First-principles data

HSE06 predicts that K substituting for Sr (K_Sr) in monoclinic SrPt3P (C2/m) (substituted fraction x = 1/6) (remark: doubtful: the cells may differ in a second way, such as a distortion that only some of them made, so their differences needn't come from the stated change) has a substitution energy of 2.21 eV.
r2SCAN+SOC gives the (010) surface of Y6ZnSe5 (C2/m) (6.1 Å film) a work function of 2.76 eV.